Calculated properties

Calculations on a (10-10) slab of Mn2Rh3Sb [P-3m1] (d_slab = 3.8 Å) with HSE06 yield an electronic density of states near the Fermi level (within about 0.2 eV) of 0.452 states/eV per atom, a spin polarization near EF of -6.07 % and a maximum site-projected spin moment of 4.369 μ_B.
Calculations on the (110) surface of ScZrZn2 [P4/mmm] (6.9 Å film) with r2SCAN+SOC yield an electronic density of states near the Fermi level (within about 0.2 eV) of 1.047 states/eV per atom.
Calculations on a (110) slab of Mo9W [P4/mmm] (d_slab = 6.6 Å) with GGA-PBEsol (remark: doubtful) yield an electronic density of states near the Fermi level (within about 0.2 eV) of 0.850 states/eV per atom.
Calculations on a (100) slab of Co2Si2Y [I4/mmm] (d_slab = 5.7 Å) with HISS (remark: doubtful) yield an electronic density of states near the Fermi level (within about 0.2 eV) of 0.435 states/eV per atom.
With optB88-vdW, we obtain for a (101) thin film of AgTiZr (~10 Å thick, outermost Ag replaced by Au) an electronic density of states near the Fermi level (within about 0.2 eV) of 1.222 states/eV per atom, a spin polarization near EF of 3.70 % and a maximum site-projected spin moment of 0.688 μ_B.
Calculations on a (11-20) slab of Ni3Sn2Zr2 [R3m] (d_slab = 10.9 Å) with r²SCAN yield an electronic density of states near the Fermi level (within about 0.2 eV) of 0.660 states/eV per atom.
With HSE06, we obtain for the (100) surface of Ag4Cu [C2/m] (9.4 Å film) an electronic density of states near the Fermi level (within about 0.2 eV) of 0.233 states/eV per atom.
With mTASK, we obtain for the (001) surface of Pd2Al [Pnma] (15.6 Å film) an electronic density of states near the Fermi level (within about 0.2 eV) of 0.355 states/eV per atom.
Calculations on the (010) surface of Sc7Co2Se2 [Imm2] (20.7 Å film) with LDA yield an electronic density of states near the Fermi level (within about 0.2 eV) of 0.965 states/eV per atom.
Calculations on the (0001) surface of CoNi3Cu2 [P-3m1] (18.2 Å film) with r²SCAN yield an electronic density of states near the Fermi level (within about 0.2 eV) of 0.926 states/eV per atom, a spin polarization near EF of -70.40 % and a maximum site-projected spin moment of 2.153 μ_B.
Calculations on C3OTi4 [R-3m] with HSE06 yield an electronic density of states near the Fermi level (within about 0.2 eV) of 0.313 states/eV per atom.
Calculations on a (11-20) slab of AgCo3 [P-6m2] (d_slab = 3.9 Å) with HSE06 yield an electronic density of states near the Fermi level (within about 0.2 eV) of 0.171 states/eV per atom, a spin polarization near EF of 39.04 % and a maximum site-projected spin moment of 2.194 μ_B.
Calculations on a 2D sheet of NbS10Sn2Ti2 [C2/m] (layer number N = 1) with rVV10 yield an electronic density of states near the Fermi level (within about 0.2 eV) of 0.185 states/eV per atom.
With r²SCAN, we obtain for a (11-20) slab of GaNi2Y [P63/mmc] (d_slab = 10.2 Å) an electronic density of states near the Fermi level (within about 0.2 eV) of 0.627 states/eV per atom.
Calculations on a (0001) slab of Co3Mn [R-3m] (d_slab = 15.8 Å) with HLE17 yield an electronic density of states near the Fermi level (within about 0.2 eV) of 0.911 states/eV per atom and a spin polarization near EF of -74.31 %.
Calculations on a (0001) slab of Co2NiV [R-3m] (d_slab = 12.0 Å) with r²SCAN (remark: doubtful) yield an electronic density of states near the Fermi level (within about 0.2 eV) of 0.678 states/eV per atom, a spin polarization near EF of -71.29 % and a maximum site-projected spin moment of 1.873 μ_B.
With GGA-PBEsol, we obtain for a (110) slab of AgAuLa2Mg4 [Amm2] (d_slab = 8.0 Å) an electronic density of states near the Fermi level (within about 0.2 eV) of 0.833 states/eV per atom.
With GGA-PBEsol, we obtain for the (110) surface of MgAu2Bi [P4/mmm] (7.3 Å film) an electronic density of states near the Fermi level (within about 0.2 eV) of 0.386 states/eV per atom.
With GGA-PBEsol, we obtain for the (101) surface of Ta5Rh4Pt [P4/mmm] (11.2 Å film) an electronic density of states near the Fermi level (within about 0.2 eV) of 0.784 states/eV per atom.
Calculations on a (010) slab of TaW [P-1] (d_slab = 10.5 Å) with r²SCAN yield an electronic density of states near the Fermi level (within about 0.2 eV) of 0.784 states/eV per atom.
With r2SCAN+rVV10, we obtain for Pd2PtSe3Te3 [R3] an electronic density of states near the Fermi level (within about 0.2 eV) of 0.406 states/eV per atom.
With HSE06, we obtain for the (100) surface of TaCo3 [I4/mmm] (5.4 Å film) an electronic density of states near the Fermi level (within about 0.2 eV) of 0.302 states/eV per atom, a spin polarization near EF of -28.84 % and a maximum site-projected spin moment of 2.054 μ_B.
Calculations on a (110) slab of Fe2PdPt [P4/mmm] (d_slab = 3.8 Å) with HSE06 (remark: doubtful: the run may have ended in a false, metastable or unconverged electronic or spin state) yield an electronic density of states near the Fermi level (within about 0.2 eV) of 0.306 states/eV per atom, a spin polarization near EF of -45.57 % and a maximum site-projected spin moment of 3.609 μ_B.
With HISS, we obtain for a (11-20) slab of N2NbY [P63/mmc] (d_slab = 4.7 Å) an electronic density of states near the Fermi level (within about 0.2 eV) of 0.260 states/eV per atom.